{"formula": "a free-standing (011) film of 8 cation layers cut from polar orthorhombic (Pca21) Hf0.5Zr0.5O2", "case": "polar axis c, Hf and Zr in alternate planes, with 3 H2O taken up on each face and 1 × (H⁺ taken off on the positive face and H⁺ added on the negative face) per 37 Å² cell", "xc": "one-shot HSE06 on r2SCAN+rVV10 orbitals and geometries", "remark": "not checked against measurements; sensitive to the arrangement of H; the k-mesh can miss a band edge", "electron affinity from the bulk CBM at the positive polar surface [eV]": 1.49, "EA (bulk band edge, negative polar face) [eV]": 0.65}
{"formula": "a free-standing (001) film of 6 cation layers cut from antipolar orthorhombic (Pbca) ZrO2", "case": "indexed on a 10.1 × 5.3 × 5.1 Å cell, at +3% biaxial strain, bare", "xc": "r2SCAN+rVV10", "remark": "not checked against measurements; the k-mesh can miss a band edge", "electron affinity from the bulk CBM, averaged over both surfaces [eV]": 4.00}